Calculated properties

| Crystal | Symmetry | experiment | Method | Energy of formation [eV/atom] |
|---|---|---|---|---|
| tetragonal CsAg2VO4 | I-42m | - | DFT (r2SCAN) | -1.62 |
| rhombohedral ThCuPO | R-3m | - | DFT (r2SCAN) | -2.08 |
| CsYTe2 | R-3m | - | r2SCAN+rVV10 | -1.66 |
| tetragonal NaAlSe2 | I-42d | - | r2SCAN+rVV10 | -1.21 |
| monoclinic YCI | C2/m | - | r2SCAN+D4 | -1.06 |
| hexagonal LaPt2B | P6222 | - | r2SCAN+rVV10 | -0.99 |
| trigonal Rh3CuSb2 | P-3m1 | - | r2SCAN+rVV10 | -0.24 |
| α-bismuth triborate | C2 | - | DFT (r2SCAN) | -2.29 |
| monoclinic Sc(SCN)2Cl | C2/m | - | r2SCAN+D4 | -0.67 |
| 3C-aluminum nitride | - | AlN (P63mc): formation enthalpy -80 kcal/mol, or -1.73 eV/atom (291 K) | DFT (r2SCAN) | -1.61 |
| Ca(ClO2)2 | Ccce | Ca(ClO2)2 (phase not stated): formation enthalpy -162.1 kcal/mol (298 K) | DFT (r2SCAN) | -0.93 |
| rhombohedral NaTlO | R-3m | - | r2SCAN+rVV10 | -1.04 |
| CaNb2WSe6 | P-62m | - | DFT (r2SCAN) | -1.16 |
| trigonal InSbTe | P3m1 | - | DFT-PBE | -0.01 |
| orthorhombic TlIn3AsP3 | Pmm2 | - | r2SCAN+rVV10 | -0.23 |
| SbCOI3 | P4mm | - | r2SCAN+D4 | -0.28 |
| tetragonal MgZrIr2 | P4/mmm | - | DFT (r2SCAN) | -0.80 |
| monoclinic strontium dialuminate | C2/c | - | DFT (r2SCAN) | -3.32 |
| tetragonal SnI2·2H2O | I-4m2 | - | rev-vdW-DF2 | -0.79 |
| In2UO6 | P-31m | - | DFT (r2SCAN) | -2.42 |
| orthorhombic Rb2NaP | Cmcm | - | hybrid DFT (HSE06) | -0.23 |
| cubic ruthenium monophosphide | F-43m | - | DFT (r2SCAN) | -0.38 |
| trigonal SnSbTe4 | P-3m1 | - | r2SCAN+rVV10 | -0.12 |
| hexagonal RaBaNi2O6 | P-6m2 | - | r2SCAN+U | -1.84 |
| triclinic Si2O(PO4)2 | P-1 | - | DFT (r2SCAN) | -2.58 |
| tetragonal PbThO3 | P4/mmm | - | DFT (r2SCAN) | -1.34 |
| orthorhombic SrAlO(BO3) | Pccn | - | DFT (r2SCAN) | -3.13 |
| trigonal V2WRu2Si | P-3m1 | - | DFT (r2SCAN) | -0.47 |
| trigonal Ga2PSCl | P3m1 | - | r2SCAN+D4 | -0.82 |
| Cs2K4WO6 | P-3m1 | - | DFT (r2SCAN) | -1.77 |
| tetragonal lead iodide | P4/nmm | PbI2 (CdI2 type, P-3m1): formation enthalpy -41.85 kcal/mol, or -0.6049 eV/atom (298 K) | rev-vdW-DF2 | -0.50 |
| hexagonal SrNi2Si | P63/mmc | - | DFT (r2SCAN) | -0.49 |